Calculations on lithium lanthanum orthosilicate (P2_1/c, #14) with r2SCAN yield a D_calc of 4.56 g/cc, a decomposition energy (negative if stable) of 6 meV/atom and a cohesive energy (E_coh) of 6.30 eV/atom. With HSE06, we obtain for PdNa2H2 (I4/mmm, #139) a D_calc of 3.56 g/cc and a decomposition energy (negative if stable) of -33 meV/atom. With r2SCAN+U, we obtain for RuMnO4 (P2_1/c, #14) an E_form of -1.57 eV/atom. With r2SCAN, we obtain for NiFeLaGe2 (I-4m2, #119) a D_calc of 7.44 g/cc, a decomposition energy (negative if stable) of 76 meV/atom, a cohesive energy (E_coh) of 4.77 eV/atom and a total DOS at the Fermi energy of 0.62 per eV per atom.